Simulation summary

When H$_\text{P}$ in zinc blende boron phosphide in #216 (neutral, H relaxed off the site, 1e20 defects/cm³) is calculated with r2SCAN + T-matrix and Boltzmann transport (remark: this method missed its lab check), the average phonon-defect scattering rate at 1.5 THz due to the mass difference only is 0.031 ns⁻¹, the average phonon-defect scattering rate at 2 THz due to the mass difference only is 0.096 ns⁻¹, the average phonon-defect scattering rate at 3 THz due to the mass difference only is 0.46 ns⁻¹, the average phonon-defect scattering rate at 4 THz due to the mass difference only is 1.4 ns⁻¹, the average phonon-defect scattering rate at 6 THz due to the mass difference only is 6.7 ns⁻¹ and the average phonon-defect scattering rate at 8 THz due to the mass difference only is 26 ns⁻¹.